compound; symmetry; case; method; remark; result; experiment
AgSnAs; P42/mmc; -; DFT (PBEsol); without LO-TO splitting; highest Γ-point phonon frequency 279 1/cm; -
SnAuMg2; F-43m, #216; -; PET-MAD-S 1.6 (machine-learned potential); -; ΔHf -0.11 eV atom⁻¹; -
Al2Cu2Sn2Au3; P3m1, #156; -; SevenNet-0 (machine-learned potential); -; "elastic constant C11 98.54 GPa; elastic constant C12 81.67 GPa; elastic constant C13 50.93 GPa; elastic constant C33 76.17 GPa; elastic constant C44 4.11 GPa"; -
AlPtW6; Pm-3, #200; -; revPBE; -; calculated band gap Eg 0.00 eV; -
TiCs4GeCl12; R-3m, #166; -; DFT (PBE); without LO-TO splitting; highest Γ-point phonon frequency 340 1/cm; -
anatase titania; -; ε_biax = -1% in the (100) plane; GFN1-xTB (tight binding); doubtful; direction-averaged hole mass mh (harmonic mean) 1.190 m0; unstrained TiO2 (anatase, I41/amd): hole mass 0.8 m_e (298 K)
honeycomb sodium iridate; -; -; rSCAN; -; magnetization M 0.17 μ_B/atom; -
W5Ta; Cmmm, #65; -; PBE+rVV10L; doubtful: it includes the strain energy of another functional's geometry; ΔHf -0.07 eV atom⁻¹; -